DFT results

With HSE06 on r2SCAN+rVV10 geometries, we obtain for a free-standing (111) film of 3 cation layers cut from non-polar orthorhombic (Pbcn) HfO2 (indexed on a 4.9 × 5.7 × 5.2 Å cell, bare) (remark: this method missed its lab check; it may have no barrier to the lower form; only metastable; the k-mesh can miss a band edge) an ionisation potential from the bulk valence band maximum averaged over the two faces of 8.57 eV. With one-shot HSE06 on r2SCAN+rVV10 orbitals and geometries, we obtain for a Pbcn Hf0.5Zr0.5O2 (011) slab in vacuum (5 cation layers) (hkl relative to a 4.9 Å × 5.7 Å × 5.2 Å cell, alternating Hf and Zr cation planes, unpassivated) (remark: this method missed its lab check; it may have no barrier to the lower form; only metastable; the k-mesh can miss a band edge) a bulk-based ionization potential (IP) of the surface with higher E_vac of 7.70 eV and an ionization energy from the bulk VBM at the surface with the lower vacuum level of 7.41 eV. With HSE06 on r2SCAN+rVV10 geometries, we obtain for a free-standing (001) slab of polar orthorhombic (Pca21) ZrO2 with 6 cation layers ([001] polar axis, NH groups replacing oxygen one for one, 2 per 27 Å² on each face, face polarity from the unrelaxed cut) (remark: not checked against measurements; the film left that phase as it relaxed, and what it became depends on the search; sensitive to the arrangement of H; the k-mesh can miss a band edge) an ionization energy I at the face with positive polarization charge of 6.06 eV, an ionization energy of the negative polar surface of 6.05 eV, an Eea (positively polarised face) of 1.78 eV, an EA (negative polar face) of 1.77 eV and a computed energy band gap (counting any surface states) of 4.3 eV. With r2SCAN+rVV10, we obtain for a substrate-free ultrathin film of anatase-type TiO2 (parent space group I41/amd, (101) orientation, 4 cation layers) (2×1 in-plane cell, uptake of 5 H2O per face per 39 Å²) (remark: the same calculation in HSE06 missed its lab check; some molecules are loosely bound and turn easily; sensitive to the arrangement of H; the k-mesh can miss a band edge) an ionisation potential from the bulk valence band maximum averaged over the two faces of 6.95 eV.